Simulation summary

According to r2SCAN meta-GGA, Sc7Fe6Ga (R-3) has a ρ of 4.91 g/cm³, a decomposition energy ΔE<sub>d</sub> (compound minus competing phases) of 185 meV per atom, a cohesive energy (E<sub>coh</sub>) of 4.25 eV atom⁻¹ and a total DOS at the Fermi energy of 0.69 per eV per atom.

At the r2SCAN meta-GGA level, Sc<sub>8</sub>ThSi<sub>2</sub>S<sub>9</sub> (No. 12) shows a ρ of 3.68 g/cm³, a decomposition energy ΔE<sub>d</sub> (compound minus competing phases) of 69 meV per atom, a cohesive energy (E<sub>coh</sub>) of 5.59 eV atom⁻¹ and a total DOS at the Fermi energy of 0.26 per eV per atom.

According to r2SCAN+D4, La<sub>2</sub>O<sub>2</sub>(CO<sub>3</sub>) (No. 15) has a ρ of 5.37 g/cm³ and a decomposition energy ΔE<sub>d</sub> (compound minus competing phases) of -90 meV per atom.

According to r2SCAN meta-GGA, normal spinel Mg<sub>2</sub>SnO<sub>4</sub> (No. 227) has a ρ of 4.88 g/cm³, a decomposition energy ΔE<sub>d</sub> (compound minus competing phases) of 37 meV per atom and a cohesive energy (E<sub>coh</sub>) of 5.05 eV atom⁻¹. In experiments on it, the density is 4.74 g/cm³.

According to r2SCAN+U+rVV10, La<sub>2</sub>Cu<sub>3</sub>O<sub>6</sub> (No. 65) has a ρ of 6.71 g/cm³, a decomposition energy ΔE<sub>d</sub> (compound minus competing phases) of 121 meV per atom and a total DOS at the Fermi energy of 0.13 per eV per atom.

According to r2SCAN meta-GGA, NbRh<sub>4</sub>Ga<sub>3</sub> (No. 123) has a ρ of 10.39 g/cm³, a decomposition energy ΔE<sub>d</sub> (compound minus competing phases) of 56 meV per atom, a cohesive energy (E<sub>coh</sub>) of 5.24 eV atom⁻¹ and a total DOS at the Fermi energy of 0.76 per eV per atom.

At the r2SCAN meta-GGA level, Na2O (Pnma) shows a ρ of 2.66 g/cm³, a decomposition energy ΔE<sub>d</sub> (compound minus competing phases) of 57 meV per atom and a cohesive energy (E<sub>coh</sub>) of 2.96 eV atom⁻¹. In the lab, Na2O (Fm-3m) shows a density of 2.395 g/cm³ and a cohesive energy of 210.3 kcal/mol (experimental atomization energy per formula unit).

At the r2SCAN meta-GGA level, tetragonal Fe2B (I4/mcm) shows a ρ of 7.41 g/cm³, a decomposition energy ΔE<sub>d</sub> (compound minus competing phases) of -28 meV per atom, a cohesive energy (E<sub>coh</sub>) of 5.41 eV atom⁻¹ and a total DOS at the Fermi energy of 0.51 per eV per atom. In experiments on it, the density is 7.34 g/cm³ (tetragonal).

According to r2SCAN+rVV10, Y3GaN (Pm-3m) has a ρ of 5.52 g/cm³, a decomposition energy ΔE<sub>d</sub> (compound minus competing phases) of -16 meV per atom, a cohesive energy (E<sub>coh</sub>) of 5.33 eV atom⁻¹ and a total DOS at the Fermi energy of 0.37 per eV per atom.

At the r2SCAN meta-GGA level, TiP (No. 166) (spin-unpolarized) shows a ρ of 4.20 g/cm³, a cohesive energy (E<sub>coh</sub>) of 5.32 eV atom⁻¹ and a total DOS at the Fermi energy of 0.717 per eV per atom. In experiments on TiP (P63/mmc), the density is 4.27 g/cm³ (X-ray).

According to r2SCAN meta-GGA, ordered Sr<sub>0.5</sub>Ca<sub>0.5</sub>Ni<sub>2</sub> (No. 216) has a ρ of 6.35 g/cm³, a decomposition energy ΔE<sub>d</sub> (compound minus competing phases) of 90 meV per atom, a cohesive energy (E<sub>coh</sub>) of 3.75 eV atom⁻¹ and a total DOS at the Fermi energy of 0.80 per eV per atom.

According to r2SCAN meta-GGA, Sc2Fe3Co (R-3m) has a ρ of 6.05 g/cm³, a decomposition energy ΔE<sub>d</sub> (compound minus competing phases) of -19 meV per atom, a cohesive energy (E<sub>coh</sub>) of 4.71 eV atom⁻¹ and a total DOS at the Fermi energy of 0.31 per eV per atom.